First-principles data

SiO2 (space group P-1) by r2SCAN shifted to the HSE06 gap => direct absorption edge (α = 1 μm⁻¹) 9.18 eV, theoretical onset energy in excess of the band gap E_g 1.50 eV, direct absorption edge (α = 10 μm⁻¹) 9.53 eV, direct-transition absorption coefficient α(589 nm) 0.00 per μm, maximum theoretical PV efficiency for a 0.5-micrometer-thick absorber (direct absorption only) 0.0 %
Au(AsF6)F (space group Imma) by r2SCAN => formation energy relative to the convex hull 16 meV/atom, atomisation energy per atom 3.20 eV/atom, volumetric mass density 4.69 g/cm^3, E_form (SOC) -1.821 eV/atom
LuBi2O4Br (space group P4/mmm) by r2SCAN => B/G ratio 1.77, longitudinal sound velocity 3.88 km/s, v_t 2.20 km/s, average sound velocity 2.45 km/s, Θ_D 283 K, minimum lattice thermal conductivity κ_min 0.70 W/m-K
C4H11GaN2S2 (space group P21/c) by r2SCAN+rVV10 => C44 9.6 GPa, C55 7.3 GPa, C66 6.8 GPa, C15 0.6 GPa, C25 -0.9 GPa, C35 0.0 GPa
Hf3Cu4Si6 (space group I4/mmm) by r2SCAN => reflectance at 450 nm 48 %, reflectance at 550 nm 54 %, reflectance at 633 nm 57 %, reflectance at 650 nm 57 %
La2Sc2O (space group P4/mmm) by r2SCAN => principal component of the electric field gradient at the lanthanum site -12.4 ×10²¹ V/m², EFG asymmetry parameter η at the La site 0.58, size of the La NMR quadrupolar coupling C_Q 61.9 MHz, highest zero-field quadrupole resonance frequency of the La nuclei 12.8 MHz, principal component of the electric field gradient at the oxygen site -2.45 ×10²¹ V/m², EFG asymmetry parameter η at the O site 0.00
TlCaHfF7 (space group Cmcm) by r2SCAN => formation energy relative to the convex hull 0.0 meV/atom, atomisation energy per atom 5.41 eV/atom, volumetric mass density 5.69 g/cm^3, E_form (SOC) -3.717 eV/atom
Ba2PdCrO6 (space group P-3m1) by r2SCAN => average volume per atom 14 Å3/atom